DFT results

Ca2NH (space group R-3m) by DFT-r2SCAN → calculated band gap 2.34 eV
Au₃In₃Sb (space group R3̄), (112̄0) facet, film thickness 8.3 Å by DFT-HSE06 → calculated band gap 0.00 eV
Y6C2N (space group C2/m) by sX-LDA → calculated band gap 0.00 eV
NbMo₄SSe₉ (space group Cm), ultrathin sheet, 2-layer slab by r2SCAN+D3(BJ) → calculated band gap 0.00 eV
Zr₃CoBi (space group P2₁/m), (001) facet, film thickness 13.9 Å by DFT-r2SCAN → calculated band gap 0.00 eV
Hf₂ZrN₄ (space group Cmcm) by DFT-r2SCAN → calculated band gap 0.28 eV
Zr₆VGa₂ (space group P6̄2m), (101̄0) facet, film thickness 6.5 Å by optB88-vdW → calculated band gap 0.00 eV
Ga₄NP₂Sb (space group Fmm2) by DFT-HSE06 → calculated band gap 1.69 eV
NbIr₃ (space group P6₃/mmc), (101̄0) facet, film thickness 9.6 Å by HSEsol → calculated band gap 0.00 eV
TaNbN₂ (space group P6̄2m), (101̄0) facet, film thickness 5.9 Å by DFT-PBEsol → calculated band gap 0.00 eV
ZrS₂IBr (space group P1̄), ultrathin sheet, 1 ML by rev-vdW-DF2 → calculated band gap 1.54 eV
ZnSe (space group P4₂/mnm) by B1WC → calculated band gap 2.35 eV; vs experimental value: ZnSe (F-43m): band gap = 2.6 eV (300 K)
CaAg₂SiSe₄ (space group I222) by DFT-r2SCAN → calculated band gap 0.49 eV
Pt₂ZnGe₂, (112̄0)-oriented slab, roughly 9 angstroms thick, using the ordered phase's crystallographic axes, outermost platinum atoms replaced by palladium by HISS → calculated band gap 0.00 eV
Ga3NPSb (space group Cm), (010) surface, 3.7 Å film by DFT (LDA) → calculated band gap 1.72 eV
Cs₂BaCd₂Te₄ (space group C2/m), (010) facet, film thickness 4.7 Å by HSE12 → calculated band gap 2.94 eV